When Ba3ZrOs2O9 (P6_3/mmc, no. 194) is calculated with DFT-r2SCAN, the number of 5p electrons per barium atom in filled states is 5.9, the barycentre of the filled part of the Ba 5p band referenced to the Fermi energy is -12.99 eV, the number of 4d electrons per zirconium atom in filled states is 1.9, the barycentre of the filled part of the Zr 4d band referenced to the Fermi energy is -5.16 eV, the number of 5d electrons per osmium atom in filled states is 5.6 and the barycentre of the filled part of the Os 5d band referenced to the Fermi energy is -4.27 eV. We ran DFT-r2SCAN on BaHg (Pm-3m) and found that its number of 5p electrons per barium atom in filled states is 6.0, its barycentre of the filled part of the Ba 5p band referenced to the Fermi energy is -14.30 eV, its number of 5d electrons per mercury atom in filled states is 10 and its barycentre of the filled part of the Hg 5d band referenced to the Fermi energy is -7.47 eV. When Zr3Ti3SiAs2 (P-62m, no. 189) is calculated with DFT-r2SCAN, the number of 4d electrons per zirconium atom in filled states is 3.3, the barycentre of the filled part of the Zr 4d band referenced to the Fermi energy is -2.21 eV, the number of 3d electrons per titanium atom in filled states is 2.9, the barycentre of the filled part of the Ti 3d band referenced to the Fermi energy is -1.76 eV, the number of 3p electrons per silicon atom in filled states is 3.1 and the barycentre of the filled part of the Si 3p band referenced to the Fermi energy is -3.29 eV. When HfCu5Au6 (Immm) is calculated with DFT-r2SCAN, the number of 5d electrons per hafnium atom in filled states is 3.1, the barycentre of the filled part of the Hf 5d band referenced to the Fermi energy is -3.62 eV, the number of 3d electrons per copper atom in filled states is 9.8, the barycentre of the filled part of the Cu 3d band referenced to the Fermi energy is -2.67 eV, the number of 5d electrons per gold atom in filled states is 9.7 and the barycentre of the filled part of the Au 5d band referenced to the Fermi energy is -5.07 eV. When PtN2S2 (C2/m) is calculated with r²SCAN+rVV10, the number of 5d electrons per platinum atom in filled states is 8.2, the normalized first moment of the occupied Pt 5d projected density of states about the VBM is -3.53 eV, the number of 2p electrons per nitrogen atom in filled states is 3.0, the normalized first moment of the occupied N 2p projected density of states about the VBM is -5.69 eV, the number of 3p electrons per sulfur atom in filled states is 4.3 and the normalized first moment of the occupied S 3p projected density of states about the VBM is -2.76 eV. We ran DFT-r2SCAN on Zr5TiIn6 (Immm) and found that its number of 4d electrons per zirconium atom in filled states is 3.1, its barycentre of the filled part of the Zr 4d band referenced to the Fermi energy is -1.60 eV, its number of 3d electrons per titanium atom in filled states is 2.8, its barycentre of the filled part of the Ti 3d band referenced to the Fermi energy is -1.31 eV, its number of 5s electrons per indium atom in filled states is 1.1 and its barycentre of the filled part of the In 5s band referenced to the Fermi energy is -6.18 eV. We ran DFT-r2SCAN on Sr2MgIn3 (Cm, no. 8) and found that its number of 5s electrons per indium atom in filled states is 1.3, its barycentre of the filled part of the In 5s band referenced to the Fermi energy is -5.52 eV, its number of 5p electrons per indium atom in filled states is 2.8 and its barycentre of the filled part of the In 5p band referenced to the Fermi energy is -1.86 eV. We ran DFT-r2SCAN on TaCu2Zn3 (P4/mmm) and found that its number of 5d electrons per tantalum atom in filled states is 4.5, its barycentre of the filled part of the Ta 5d band referenced to the Fermi energy is -2.18 eV, its number of 3d electrons per copper atom in filled states is 9.8, its barycentre of the filled part of the Cu 3d band referenced to the Fermi energy is -3.37 eV, its number of 3d electrons per zinc atom in filled states is 10 and its barycentre of the filled part of the Zn 3d band referenced to the Fermi energy is -7.61 eV. When Y3Si2S8At (C2/c, no. 15) is calculated with DFT-r2SCAN, the number of 4d electrons per yttrium atom in filled states is 1.7, the number of 3p electrons per silicon atom in filled states is 2.2, the number of 3p electrons per sulfur atom in filled states is 4.7, the normalized first moment of the occupied S 3p projected density of states about the VBM is -2.60 eV, the number of 6p electrons per astatine atom in filled states is 5.2 and the normalized first moment of the occupied At 6p projected density of states about the VBM is -1.00 eV. When MgMnGa2O6 (R3) is calculated with r²SCAN+U, the number of 2p electrons per oxygen atom in filled states is 5.0 and the normalized first moment of the occupied O 2p projected density of states about the VBM is -2.23 eV. We ran DFT-r2SCAN on Ca2NiIr3Ga4 (P-4m2) and found that its number of 3d electrons per nickel atom in filled states is 8.9, its barycentre of the filled part of the Ni 3d band referenced to the Fermi energy is -1.66 eV, its number of 5d electrons per iridium atom in filled states is 8.3, its barycentre of the filled part of the Ir 5d band referenced to the Fermi energy is -2.57 eV, its number of 4s electrons per gallium atom in filled states is 1.2 and its barycentre of the filled part of the Ga 4s band referenced to the Fermi energy is -7.00 eV. We ran DFT-r2SCAN on ZnRhSnS4 (Imma, no. 74) and found that its number of 3d electrons per zinc atom in filled states is 10, its barycentre of the filled part of the Zn 3d band referenced to the Fermi energy is -8.14 eV, its number of 4d electrons per rhodium atom in filled states is 7.9, its barycentre of the filled part of the Rh 4d band referenced to the Fermi energy is -3.30 eV, its number of 5s electrons per tin atom in filled states is 1.3 and its barycentre of the filled part of the Sn 5s band referenced to the Fermi energy is -8.86 eV.